DFT results

orthorhombic ruthenium ditelluride, bismuth substituting for ruthenium (Bi_Ru), 1 out of 8 | GGA-PBE | calculated occupied-unoccupied gap: 0.000 eV